Simulation summary

rev-vdW-DF2 gives the PtSi(011) surface step from NH3* + O* to NH2* + OH* (terminating layer Si, crystal axes b < a < c) (remark: not checked against measurements; the surface itself rearranges) a reaction energy (each species adsorbed separately) of -1.02 eV.
optB88-vdW//rev-vdW-DF2 predicts that the reaction CHCCH* → CHC* + CH* on Ir(111) (remark: not checked against measurements) has a reaction energy (each species adsorbed separately) of -0.06 eV.
rev-vdW-DF2//r²SCAN+rVV10 predicts that the reaction GeH3* + H* → GeH2* + H2(g) (elimination from an adsorbed fragment; the group's H leaves with the other site's H) at the two atoms of one dimer (Ge-GeH3 and Ge-H) on otherwise hydrogen-covered silicon (001)-(2×1) surface (surface cell area 2.36 nm²) (remark: not checked against measurements) has a reaction energy (to the separated products, at the best site found) of 0.98 eV.
optB88-vdW//rev-vdW-DF2 predicts that scission of AlClI2* into AlI2* and Cl* on γ-TiAl(110) terminated by Al (remark: this method puts whole depositions too far uphill) has a reaction energy (each species adsorbed separately) of 0.10 eV.
r²SCAN+rVV10//rev-vdW-DF2 predicts that the reaction Ru(acac)(CO)* → Ru(acac)* + CO* on Ru(0001) (acac: acetylacetonate) (remark: this method puts whole depositions too far uphill) has a reaction energy (each species adsorbed separately) of 0.18 eV.
RPBE//rev-vdW-DF2 gives AlHF* → AlH* + F* on Al/Rh-terminated RhAl(110) (remark: this method puts whole depositions too far uphill; a bond is so stretched that an adsorbate may be little more than its pieces) a reaction energy (each species adsorbed separately) of 1.32 eV.
r²SCAN+rVV10//rev-vdW-DF2 predicts that the reaction Al(CH3)2Cl* + CuI* → Al(CH3)2ClI* + Cu* on Al-terminated θ-CuAl2(001) (remark: this method puts whole depositions too far uphill; the surface itself rearranges) has a reaction energy (each species adsorbed separately) of 0.30 eV.
r²SCAN+rVV10//rev-vdW-DF2 gives the reaction TiI4* + SiI3* → TiI3* + SiI4* on Si-terminated C49-TiSi2(021) (axes a < c < b) (remark: this method puts whole depositions too far uphill; the surface itself rearranges; an adsorbate has partly split) a reaction energy (each species adsorbed separately) of 1.11 eV.
optB88-vdW//rev-vdW-DF2 gives the reaction SiF2* → SiF* + F* on W(110) (remark: not checked against measurements) a reaction energy (each species adsorbed separately) of -0.38 eV.
rev-vdW-DF2 gives the reaction SiH2OC(CH3)(CHC(CH3)(O))* → acac* + SiH2* on Si-terminated MnP-type RhSi(011) (axes b < a < c) (acac: acetylacetonate) (remark: not checked against measurements) a reaction energy (each species adsorbed separately) of 0.74 eV.
RPBE//rev-vdW-DF2 predicts that the reaction Al(N(CH3)2)Br2* → Al(N(CH3)2)Br* + Br* on Al/Sc-terminated Al3Sc(111) (remark: this method puts whole depositions too far uphill) has a reaction energy (each species adsorbed separately) of -0.26 eV.
optB88-vdW//rev-vdW-DF2 predicts that the reaction CH3CH2OH* → CH3CH2O* + H* on Cu(111) (remark: not checked against measurements) has a reaction energy (each species adsorbed separately) of -0.07 eV.
rev-vdW-DF2 predicts that MoO(NH3)Cl* → MoO(NH3)* + Cl* on the Mo/N-terminated β-Mo2N(001) surface (remark: this method puts whole depositions too far uphill) has a reaction energy (each species adsorbed separately) of 0.55 eV.
RPBE//rev-vdW-DF2 predicts that CH3NH* → CH2NH* + H* on Al/Co-terminated CoAl(110) (remark: not checked against measurements) has a reaction energy (each species adsorbed separately) of -0.40 eV.
HSE06-D3(BJ)//r²SCAN+rVV10 predicts that the reaction O-H* + HfCl4 → O-HfCl3* + HCl (first ligand exchange) on hydroxylated (0001) slab of hexagonal La2O3 bearing 10.0 OH per square nanometer of surface (surface cell area 1.20 nm²) (remark: not checked against measurements) has a reaction energy (from the separated reactants to the separated products, at the best site found) of -3.10 eV.
optB88-vdW//r²SCAN+rVV10 gives the reaction NMe3 → C3H9N* (in which the surface's N-Si bond parts; NMe3 = trimethylamine) on amorphous Si3N4 with surface densities of 4.3 NH2 and 4.3 NH per nm² (1.16 nm² surface unit cell) (remark: not checked against measurements; its edge-sharing tetrahedra may be unusually reactive; one patch of a glass that a learned potential made; other bonds change too; the slab has a lower form) a reaction energy (from the separated reactants to the adsorbed products) of -0.59 eV.
optB88-vdW//rev-vdW-DF2 gives the reaction SiBr2I2* → SiBrI2* + Br* on Si-terminated Mo3Si(110) (remark: not checked against measurements) a reaction energy (each species adsorbed separately) of -0.45 eV.
rev-vdW-DF2 gives the reaction AlBr2* → AlBr* + Br* on Mo(111) (remark: this method puts whole depositions too far uphill) a reaction energy (each species adsorbed separately) of -0.46 eV.
rev-vdW-DF2 gives the reaction SiHOCH(CH2N(CH3)2)(CH3)* → dmap* + SiH* on Ni/Si-terminated NiSi(111) (dmap: 1-dimethylamino-2-propoxide) (remark: not checked against measurements; the surface itself rearranges) a reaction energy (each species adsorbed separately) of -0.98 eV.
optB88-vdW//r²SCAN+rVV10 predicts that the reaction Ru(chd)(CO)2* + H2 → Ru(chd)(CO)(H2)* + CO (with the co-reactant's H-H bond parted) on amorphous SiO2 with 4.1 OH per nm², carrying the product of Ru(chd)(CO)3 → Ru(chd)(CO)2* + CO (1.45 nm² surface unit cell) (remark: not checked against measurements; one patch of a glass that a learned potential made; the precursor's own reaction is doubtful; the slab has a lower form) has a reaction energy (from the separated reactants to the adsorbed products) of 1.14 eV, a reaction energy (from the separated reactants to the separated products) of 1.29 eV and a desorption energy of the gaseous product of 0.15 eV.
rev-vdW-DF2 gives the reaction Ti(NH)F* → TiNF* + H* on N/Ti-terminated TiN(100) (remark: this method puts whole depositions too far uphill) a reaction energy (each species adsorbed separately) of 1.06 eV.
optB88-vdW//rev-vdW-DF2 gives *NH2N → *NHN + *H over Rh(111) (remark: not checked against measurements) a reaction energy (each species adsorbed separately) of 0.14 eV.
HSE06-D3(BJ)//r²SCAN+rVV10 predicts that the reaction [C2H3O2]* + Ru(tmm)(CO)3 → [C2H3O2]Ru(tmm)(CO)2* + CO (Ru(tmm)(CO)3 = tricarbonyl(trimethylenemethane)ruthenium) at a full inhibitor layer of acetic acid (bound by AcOH + OH* → C2H3O2* + H2O; 4.1 per nm²), less one molecule per cell, on Mo native oxide, modeled as a-MoO3 with 4.1 OH/nm² (1.46 nm² surface unit cell) (remark: not checked against measurements; a structure isn't fully relaxed; one patch of a glass that a learned potential made; the reference layer relaxed to a lower form) has a reaction energy (from the separated reactants to the adsorbed products) of 0.78 eV and a reaction energy (from the separated reactants to the separated products) of 0.96 eV.
r²SCAN+rVV10//rev-vdW-DF2 gives the reaction NbCp(CO)4* → NbCp(CO)3* + CO* on Si-terminated NbSi2(10-12) (remark: this method puts whole depositions too far uphill; the surface itself rearranges) a reaction energy (each species adsorbed separately) of -1.46 eV.
PBE0-D3(BJ) on r²SCAN+rVV10 geometries gives the reaction Si-O + H2 → Si-H + H-O of one molecule with one Si-O bond in phosphosilicate glass with one P to eight Si (modelled as Si32P4O74) (lowest found in a search over such bonds) (remark: the same calculation in r2SCAN+rVV10 missed its lab check on reaction energies; the glass is a bond-switching model) a reaction energy (from the free gas and the empty glass, negative if favourable) of 0.41 eV.
optB88-vdW//rev-vdW-DF2 predicts that the reaction H2O* + O* → 2 OH* on Si-terminated TaSi2(10-12) (remark: not checked against measurements; the surface itself rearranges) has a reaction energy (each species adsorbed separately) of -0.23 eV.
r²SCAN+rVV10//rev-vdW-DF2 gives SiHI* → SiH* + I* on the Si-terminated (10-11) surface of hexagonal MoSi2 (remark: not checked against measurements; the surface itself rearranges) a reaction energy (each species adsorbed separately) of -0.71 eV.
RPBE//rev-vdW-DF2 predicts that the reaction CCCCC* → CCC* + C2* on Al-terminated Al3Ti(110) (remark: not checked against measurements) has a reaction energy (each species adsorbed separately) of -0.78 eV.
RPBE//rev-vdW-DF2 predicts that the surface reaction Hf(N(CH3)2)2(ads) → Hf(N(CH3)2)(ads) + N(CH3)2(ads) on HfN(100) with Hf/N termination (remark: this method puts whole depositions too far uphill; the program warned about an electronic state) has a reaction energy (each species adsorbed separately) of 0.97 eV.
ωB97M-V//r²SCAN+rVV10 gives the reaction O-H* + Ru(EtCp)(NC4H4) → O-Ru(NC4H4)* + EtCpH (Ru(EtCp)(NC4H4) = (ethylcyclopentadienyl)(pyrrolyl)ruthenium) on amorphous Ta2O5 with 4.7 OH per 100 Å² of surface (1.27 nm² surface unit cell) (remark: not checked against measurements; one patch of a glass that a learned potential made; the slab has a lower form) a reaction energy (from the separated reactants to the adsorbed products) of -0.16 eV, a reaction energy (from the separated reactants to the separated products) of 1.25 eV and a desorption energy of the gaseous product of 1.41 eV.
r²SCAN+rVV10//rev-vdW-DF2 gives decomposition of P2* to 2 P* on Si-terminated CoSi2(111) (remark: not checked against measurements) a reaction energy (each species adsorbed separately) of 0.35 eV.
RPBE//r²SCAN+rVV10 predicts that the etch step (*Si)2(*SiF)SiF → the surface without it + SiF2(g) (SiF2 leaving, with its neighbour's F) on dimer-reconstructed Si(100)-(2×1) surface with each dimer atom capped by one F (surface unit cell of 1.18 nm²) (remark: r2SCAN+rVV10 missed its lab check on desorption; for the first to leave a perfect terrace; other bonds change too) has a reaction energy (to the separated products) of 3.72 eV.